Simulation summary

- Y3Ag2In (P4/mmm), (110) surface, 10.2 Å film: DFT (r2SCAN) work function Φ 3.5 eV
- monoclinic LaPd (P21/m, monoclinic): optB88-vdW average DOS within approximately ±0.4 eV of the Fermi level 0.797 states/eV per atom
- monoclinic La3Al3TlSn2 (Cm, monoclinic): DFT-PBEsol atomic volume 26 Å3/atom
- hexagonal Mg3Ag3Sn (P63/m, hexagonal), V(Sn)^{×}, 28-site supercell: hybrid DFT (HSE06) average DOS within approximately ±0.4 eV of the Fermi level 0.289 states/eV per atom
- GdMn2Si2 (I4/mmm), (100) surface, 7.7 Å film: DFT-PBEsol total magnetic moment per atom 2.2 μB/atom
- PtGeS2Se (C2/m), P substituting for S (2-fold site), 5% P: Hartree-Fock total spin magnetic moment of the cell 1 μ_B, maximum site-projected spin moment 0.421 μ_B
- orthorhombic ordered Ga0.2Al0.8P0.2Sb0.8 (Imm2, orthorhombic): PET-MAD-S 1.6 (machine-learned potential) lowest ω_opt(Γ) (< 0 if imaginary) 55.06 cm⁻¹
- tetragonal Co5Si (P4/mmm, tetragonal): DFT-PBEsol a 2.568 angstrom, unit-cell parameter c 9.462 angstrom, mass density 8.591 g/cc, average nearest-neighbor distance 2.373 angstrom, shortest interatomic distance 2.313 angstrom
- tetragonal BaCaPt (P4/nmm, tetragonal), (1 0 0) facet, 11.8 Å thick film: hybrid DFT (HSE06) (remark: doubtful: it includes the strain energy of another functional's geometry) surface formation energy 0.4 J/m²
- tetragonal ScNi2Ag (P4/mmm, tetragonal): v2-sregTM average DOS within approximately ±0.4 eV of the Fermi level 0.449 states/eV per atom
- Mn2Fe3Ga3 (Pmmm): DFT (r2SCAN) average DOS within approximately ±0.4 eV of the Fermi level 0.558 states/eV per atom, spin polarisation in the vicinity of the Fermi level -28.13 %, maximum site-projected spin moment 3.202 μ_B
- tetragonal ordered Pt2Ge0.5Si0.5 (P4/mmm, tetragonal): DFT (LDA) average DOS within approximately ±0.4 eV of the Fermi level 0.271 states/eV per atom
- tetragonal ordered ZnS0.2Se0.4Te0.4 (I-4m2, tetragonal), Au(Zn) (next to 4 Te), site fraction 1/15: PET-OMat-S (machine-learned potential) energy of substitution 1.2 eV
- aluminium arsenide (AlAs), (1 1 0) facet, 10.0 Å thick film: DFT-PBEsol surface formation energy 0.8 J/m²
- tavorite LiFeSO4F (P-1, triclinic), Te(S), site fraction 1/4: DFT (r2SCAN) energy of substitution 2.1 eV
- orthorhombic IrCuAl2 (Cmme, orthorhombic), Ge(Al) (14-fold site), site fraction 1/24: DFT-PBEsol average DOS within approximately ±0.4 eV of the Fermi level 0.154 states/eV per atom